| formula | case | method | remark | soft-mode frequency ωs in the a direction [cm^-1] | soft-mode frequency ωs in the b direction [cm^-1] | soft-mode frequency along the c axis [cm^-1] | soft-mode fraction of the ionic dielectric constant along a | soft-mode dielectric strength normalised to the sum over all polar phonons (E ∥ b) | soft-mode fraction of the ionic dielectric tensor component ε_ion,cc |
|---|---|---|---|---|---|---|---|---|---|
| perovskite BaTiO3 with 2 Er for Ti and 1 O vacancy in 8 formula units | lowest arrangement found, stress-free, space group P1, pseudocubic axes a ≤ b ≤ c | r²SCAN+rVV10 | this method missed its lab check | 170 | 169 | 164 | 0.23 | 0.27 | 0.10 |
| anatase TiO₂ co-doped with 1 Y substituting for Ti and 1 interstitial Li per 16 formula units | stress-free P1 structure, lowest-energy arrangement identified, parent anatase axes, a ≤ b | GGA-PBEsol | the same calculation in r2SCAN+rVV10 missed its lab check; the cell is polar, so this may be a frozen ferroelectric's response | 223 | 219 | 287 | 0.12 | 0.35 | 0.11 |
| (Dy, Ta) co-doped rutile TiO₂ with 1 Dy and 1 Ta on Ti sites in 16 formula units | lowest-energy config. found, stress = 0, SG Cm, ideal rutile axes, a ≤ b | r²SCAN+rVV10 | this method missed its lab check; the rutile cell can't hold a distortion that may lower it; functionals disagree on how polar it is; the cell is polar, so this may be a frozen ferroelectric's response; undoped rutile TiO2 comes out much too soft | 28 | 28 | 63 | 0.42 | 0.42 | 0.12 |